## CsCNSe (space group Pnma, No. 62), (100) slab, 4.0 Å film
hybrid DFT (HSE06) results
surface energy per unit area: 0.08 J/m²

## Ba2Pt (space group R-3m, No. 166)
r2SCAN+SOC results
volume: 45.9 Å3/atom